{"formula": "Ti4HgCa3O12", "sg": "#11", "xc": "r2SCANh", "calculated fundamental gap including spin–orbit effects [eV]": 3.53, "mass per unit volume [g/cm³]": 5.26, "energy relative to competing phases [meV per atom]": 18}
{"formula": "TaTiKO5", "sg": "#62", "case": "temperature: 300, bands: hse06, carriers: holes, doping: 19", "xc": "derived from HSE06 and from r2SCAN's bands fitted to HSE06's (with spin-orbit coupling)", "calculated fundamental gap including spin–orbit effects [eV]": 4.77}
{"formula": "Ti4La2PbO12", "sg": "#38", "xc": "HSE06", "calculated fundamental gap including spin–orbit effects [eV]": 3.48, "mass per unit volume [g/cm³]": 6.13, "energy relative to competing phases [meV per atom]": 32}
{"formula": "PZT 75/25", "sg": "#6", "xc": "HSE06", "calculated fundamental gap including spin–orbit effects [eV]": 3.65, "mass per unit volume [g/cm³]": 7.88}